Computed values

According to ωB97M-V//r2SCAN+rVV10, the reaction Hf* + 4 F* + 3 H2(g) → Hf vacancy + HfH3F(g) + 3 HF(g) at a top Hf atom (originally bonded to 6 F) on HfOF2 in the amorphous phase (1.39 nm² slab cell) (remark: r2SCAN+rVV10 missed its lab check on which materials etch; one site of one small amorphous model) has an overall reaction energy per atom removed of 9.60 eV.
At the RPBE//rev-vdW-DF2 level, the reaction ScCp3* → ScCp2* + (Cp)* on Al/Sc-terminated Al3Sc(111) precovered with 3.4 C2H5 per nm² (slab cell with a surface area of 2.03 nm²) (remark: the layer rearranges into a higher form than its reference, and a lower one may exist; only an estimate, as no saddle converged; the reactant is unbound in this method, so this means little) shows an activation barrier from the adsorbed reactant of 0.30 eV.